LDA run on ordered CdSe0.5Te0.5 (P3m1), Cl_Se center, 1 in 9 finished: theoretical occupied-unoccupied gap = 0.000 eV
PBEsol run on molybdenum diselenide, neutral Mo_Se center in a sheet, under -1% of biaxial strain in its plane, 36-atom cell finished: theoretical occupied-unoccupied gap = 0.188 eV
PBEsol run on B2NP (Cm) finished: theoretical occupied-unoccupied gap = 0.000 eV
mBJ run on zinc oxide (Imm2), N_O center, under -4.5% of biaxial strain in the (110) plane, 12.5% N finished: theoretical occupied-unoccupied gap = 0.683 eV
PBEsol run on ordered Ge0.25Si0.75 (P2/m), neutral Vac_Si center (next to 2 Ge and 2 Si), 32-atom cell finished: theoretical occupied-unoccupied gap = 0.000 eV
HSE06 run on Ga4PAsSb2 (P3m1), neutral As_Sb center (site 2 of 2), 32-atom cell (remark: doubtful: the step to a band edge, which was taken from another method's bands, may not hold here) finished: theoretical occupied-unoccupied gap = 0.000 eV
revPBE+D3(BJ) run on CaGaGeH (P3m1), Zn_Ga center, 1 in 9 finished: theoretical occupied-unoccupied gap = 0.000 eV
PBEsol run on ZnCd2Hg3S3Te3 (Cm), neutral Ar_i center, 36-atom cell finished: theoretical occupied-unoccupied gap = 0.000 eV